{"formula": "gaseous SiCl3(hfac)⁺", "case": "doublet, cation of: trichloro(hexafluoroacetylacetonato)silane", "xc": "ωB97X-D3(BJ)", "shortest Si–Cl bond length (central atom to ligand) [Å]": 1.990, "longest Si(center)–Cl(ligand) distance [Å]": 2.260, "shortest Si–O bond length (central atom to ligand) [Å]": 1.693, "longest Si(center)–O(ligand) distance [Å]": 1.764, "minimum bond angle θ(Cl–Si–Cl) [°]": 72, "largest Cl–Si–Cl bond angle [°]": 121}